Computed values

Crystal, Space group, Case, Method, Result
Ca3Zn2Si4, C2/m, -, r2SCAN meta-GGA, shear modulus G 49.1 GPa; Young modulus 118 GPa; Poisson ratio (ν) 0.20; mass density 3.21 g/cm3; bulk modulus −V(∂P/∂V) 61.0 GPa; A_U 0.50
thallium zinc tin telluride Tl₂ZnSnTe₄, I4̄2m, -, r2SCAN+rVV10, K_0 28 GPa
gallium vanadium oxide GaV₂O₄, I4₁/amd, -, r2SCAN+U, unscreened Drude plasma frequency ħω_p 1.75 eV; smallest eigenvalue of the unscreened plasma frequency tensor 0.07 eV; energy of the lowest-lying plasmon 1.02 eV; width of the transparent region above the plasmon frequency 2.32 eV; solar energy absorption of an opaque layer 83 %; luminous transmittance of a 10 nm thick film 94 %
calcium platinum oxide CaPtO₃, P6₃22, -, r2SCAN meta-GGA, shear modulus G 47.2 GPa; Young modulus 124 GPa; Poisson ratio (ν) 0.31; mass density 6.84 g/cm3; bulk modulus −V(∂P/∂V) 101 GPa; A_U 1.3
V₆O₅F₁₉, Cm, -, r2SCAN+U+rVV10, Pugh's ductility index (B/G) 1.20; longitudinal speed of sound 4.28 km/s; sound velocity v_T (shear mode) 2.69 km/s; average acoustic velocity 2.96 km/s; Debye temperature 386 K; minimal lattice thermal conductivity (k_min) 1.0 W/m·K
thallium mercury fluoride Tl₂HgF₄, Cmmm, -, r2SCAN meta-GGA, splitting of the top two valence bands 0.97 eV
Sc2RhCu, Fm-3m, -, r2SCAN meta-GGA, unscreened Drude plasma frequency ħω_p 5.60 eV; energy of the lowest-lying plasmon 12.72 eV; Q_LSP (−ε′/ε″) at 633 nm 0.14; solar energy absorption of an opaque layer 40 %; luminous transmittance of a 10 nm thick film 45 %; average interband ε₂ between 800 and 2500 nm 25
zirconium silicide ZrSi₂, Cmmm, -, r2SCAN meta-GGA, imaginary dielectric function ε_2 (interband only) at 3 eV 21; imaginary dielectric function ε_2 (interband only) at 5 eV 14
Ga₂SeS₂, Cc, -, r2SCAN shifted to the HSE06 gap, direct optical absorption onset E_onset at 1 μm⁻¹ 2.94 eV; computed offset of the absorption onset above the band gap 0.13 eV; direct optical absorption onset E_onset at 10 μm⁻¹ 3.97 eV; direct-transition absorption coefficient α(589 nm) 0.00 per μm; ideal solar conversion efficiency of a 0.5 micron thick PV cell without phonon-assisted absorption 5.1 %
monoclinic CaFeO₃, -, -, r2SCAN+U, elastic stiffness constant C46 -0.5 GPa
zirconium ruthenium nitride Zr₆RuN, P1̄, 99Ru Mössbauer spectrum, r2SCAN meta-GGA, Ru Mössbauer shift δ (w.r.t. Ru metal) 0.10 mm/s; electric quadrupole interaction parameter eQV_zz for ruthenium 1.02 mm/s; EFG tensor eigenvalue V_zz for Ru 13.1 ×10²¹ V/m²; asymmetry parameter η of the Ru EFG tensor 0.06
RbKRe2O8, C2/m, -, r2SCAN meta-GGA, splitting of the top two valence bands 0.00 eV
C₁₄H₁₂N₂O₂, Pc, -, r2SCAN+rVV10, K_0 12 GPa
triclinic RbNbO₃, -, -, r2SCAN meta-GGA, energy above hull (E_hull) 0.0 meV/atom; atomisation energy per atom 5.87 eV atom⁻¹; mass density 4.30 g/cm3
CsGdZnTeSe2, Cmcm, -, r2SCAN+rVV10 shifted to the HSE06 gap, refractive index n_a at 589 nm 2.55; refractive index along the b axis at 589 nm 2.36; refractive index for 589 nm light polarised parallel to the c-axis 2.56
La₂Au₄GeBi, P3̄m1, -, r2SCAN meta-GGA, lightness in the CIE L*a*b* color space 76; CIELAB a* 6; colour coordinate b* -1; colour coordinate C* (CIELAB) 6
calcium lanthanum platinum oxide Ca₂LaPtO₆, P2₁/c, -, r2SCAN meta-GGA, d_NN(Pt–O) 1.98 angstrom; d_NN(La–O) 2.31 angstrom; d_NN(Ca–O) 2.34 angstrom
MnTaS4, P2/m, -, r2SCAN+rVV10, maximum ρλ over the transport axes 140 ×10⁻¹⁶ Ω m²; current spin polarization 58 %
C₈H₁₄CdCl₂N₆O₂, P1̄, -, r2SCAN+rVV10, density-of-states mass of conduction electrons 4.4 m₀; effective density of states in the conduction band at room temperature 2.3e+20 cm⁻³; energy of the next conduction band above the lowest one 0.15 eV; hole effective mass m_h* 16 m₀; valence-band density-of-states effective mass 11 m₀; effective valence band density of states (300 K) 8.8e+20 cm⁻³
Ag4InGa, Cmcm, -, r2SCAN meta-GGA, energy width ΔE of the hyperbolic window 0.00 eV; average interband ε₂ between 800 and 2500 nm 50
barium bismuth tin sulfide Ba₂BiSnS₅, Cmc2₁, -, r2SCAN+rVV10, N(E_F) with SOC 0.19 per eV per atom
C₆H₈N₂O₃, P1̄, -, r2SCAN+rVV10, d_NN(H–N) 1.01 angstrom; d_NN(C–H) 1.08 angstrom; d_NN(C–O) 1.22 angstrom; d_NN(C–N) 1.32 angstrom; first-neighbor distance r(C–C) 1.36 angstrom
barium palladium gold germanide Ba₃Pd₂Au₂Ge₄, Immm, -, r2SCAN meta-GGA, mass density 7.96 g/cm3
CuGeF₆, P1̄, -, r2SCAN shifted to the HSE06 gap, refractive index for 589 nm light polarised at an angle of 61° to the a-axis 1.45; index of refraction at 33° to the b-axis for a wavelength of 589 nm 1.48; n(589 nm) at 47° from c 1.49